Crystal, System, Method, Remark, Hf 4f7/2 core-level shift with respect to Hf bound to 4 Br atoms in gaseous HfBr4 [eV]
hydroxylated m-HfO2(-111) with terminal and bridging OH coverages of 2.3 and 2.3 nm⁻², "Hf atom (in Br2HHfO; bonded to O and 2 Br, and to 3 O of the surface) of the adsorbed product of the step O-HfBr3* + H2O → O-HfBr2(OH)* + HBr (earlier: HfBr4 binds at O-H and loses Br as HBr), surface coverage 0.76 nm⁻²", HSE06 ΔSCF on r²SCAN+rVV10 geometries, not checked against measurements; the product may have lower forms; less sure for a transition metal in a compound, -2.07